First-principles data

## short-circuited capacitor of tetragonal P4mm PbTiO3(001) with Ru-terminated RuAl(001) electrodes, 16 cation planes thick, ending in TiO2 below and PbO above, CsCl-type RuAl strained to fit the film, abrupt single-domain model, polarized away from the top interface, at the interface that the polarization points toward
r²SCAN+rVV10 results
remark: not checked against measurements; the electrode is strained by up to 8.0%
areal number density of film O to electrode Ru contacts: 13.3 per nm²
shortest contact distance between film O and electrode Ru atoms: 2.13 Å
average length of interfacial contacts between O atoms of the film and Ru atoms of the electrode: 2.13 Å
areal number density of film Ti to electrode Ru contacts: 26.6 per nm²
shortest contact distance between film Ti and electrode Ru atoms: 2.69 Å
average length of interfacial contacts between Ti atoms of the film and Ru atoms of the electrode: 2.69 Å